Mg diffusion in bulk Al | GGA-PBEsol (remark: the same calculation in r2SCAN missed its lab check) | vacancy-mediated migration barrier of substitutional Mg on Al sites, as an Mg–vacancy pair 0.58 eV